compound; space group; theory; remark; energy of mixing from ScMnSi and ScMnGe in the Pnma structure [meV/atom]
Sc4Mn4Si3Ge; Pm; HISS; doubtful: it includes the strain energy of another functional's geometry; -1.663